Computed values

When an O atom (bonded to 1 In, 1 Ga and 2 Zn; 2.52 Å from the defect) at an O vacancy (charge +2; the missing O was bonded to 2 Ga and 2 Zn; nearest metals Ga at 2.1 Å, Zn at 2.2 Å, Zn at 2.3 Å, Ga at 2.3 Å and In at 3.4 Å) in amorphous phase of InGaZnO4 (3 K/ps quench) is calculated with r2SCAN (remark: such values missed their lab check; a learned potential made the glass), the ¹⁷O QCC (C_Q) is 1.08 MHz and the quadrupolar asymmetry parameter η_Q is 0.35.